First-principles data

- monoclinic LiZn2Mn3O8 (C2/m, no. 12): r2SCAN+U shifted to the HSE06 gap refractive index extrapolated to infinite wavelength 2.27, clamped-ion dielectric permittivity ε(∞) 5.16, refractive index at 589 nm 2.40, double refraction at long wavelengths 0.151, optical anisotropy Δn (589 nm) 0.176, photon energy hν at the 1 per micron onset of direct absorption 2.43 eV
- monoclinic ordered Hf0.75Zr0.25Si (Pm, no. 6): r2SCAN real part of the dielectric function at 633 nm 0.60, ε″(633 nm) 20
- triclinic MgB2H6 (P1, no. 1): r2SCAN energy above the convex hull 44 meV atom⁻¹, cohesion energy 3.33 eV atom⁻¹, crystal density 0.67 g cm⁻³
- monoclinic Ag2TeSe2S (Cc, no. 9): r2SCAN+rVV10 ΔEf -0.08 eV atom⁻¹
- tetragonal Rh2ZnGa (P4/mmm, no. 123): r2SCAN volume-normalized absorption cross section of a small nanosphere in water (400–700 nm) 17 μm²/μm³, volume-normalized absorption cross section of a small nanosphere in water (700–1350 nm) 7.7 μm²/μm³
- orthorhombic LiBC4O8 (Pnma, no. 62): r2SCAN Bader volume averaged over Li sites 3.5 Å^3, Bader volume averaged over B sites 1.2 Å^3, Bader volume averaged over C sites 4.5 Å^3, Bader volume averaged over O sites 16.5 Å^3
- hexagonal Ba3Rh(CN)3 (P63/m, no. 176): GW (G₀W₀@r2SCAN) theoretical minimum direct band gap 1.87 eV, quasiparticle weight at the valence band maximum 0.76, Z factor at the conduction band edge 0.77, theoretical band gap in the presence of spin-orbit coupling 1.29 eV, theoretical minimum direct band gap with spin-orbit coupling 1.87 eV
- tetragonal Nb2Ni2Pt (P4/mbm, no. 127): r2SCAN average net Bader charge per Nb atom 1.39 e, average net Bader charge per Ni atom -0.79 e, average net Bader charge per Pt atom -1.20 e